| crystal | symmetry | system | functional | remark | result |
|---|---|---|---|---|---|
| Ni–Cs pair (neutral atoms, isolated) | - | lowest state found, E(AB) − E(A) − E(B) | scalar-relativistic Hartree-Fock | not checked against measurements | interatomic potential at 0.7 Å 720.2 eV; interatomic potential at 0.8 Å 435.1 eV; interatomic potential at 0.9 Å 263.4 eV; interatomic potential at 1 Å 161.7 eV; interatomic potential at 1.1 Å 101.6 eV; interatomic potential at 1.2 Å 65.49 eV |
| Zn$_{3}$V | Pm-3m | - | optB88-vdW//rev-vdW-DF2 | not checked against measurements | enthalpy of formation at 298 K (harmonic approximation) -0.048 eV per atom |
| monoclinic HfO2(001) on amorphous SiO2 | - | Si atom (bonded to 1 H at 1.48 Å and 4 O at 1.69 to 1.79 Å; bonded to the added H; 4.3 Å into the amorphous SiO2 from the interface) at interstitial H (charge -1; 5.2 Å into the amorphous SiO2 from the interface) in a stack | PBEsol ΔSCF on HSE06 geometries | atoms' shifts narrowly missed their lab check; one small model of the interface; the frozen core made Si's shifts 12% too large in test molecules | Si 2p chemical shift from the average binding energy in the bulk-like region of the amorphous SiO$_{2}$ in the absence of the defect -1.93 eV; initial-state part of ΔE$_{B}$(Si 2p) w.r.t. the mean E$_{B}$ of interior sites in amorphous SiO$_{2}$ with the defect absent -1.61 eV; Si 2p binding energy shift arising from final-state effects, relative to the average line inside the amorphous SiO$_{2}$ in the absence of the defect -0.32 eV |
| α-quartz SiO2 | P3221 | Sc on Si's site, net spin 1 μB at charge 0 and 0 μB at charge -1 | HISS | such values missed their lab check | emission linewidth at 0 K for electron capture by the 0 charge state 0.72 eV |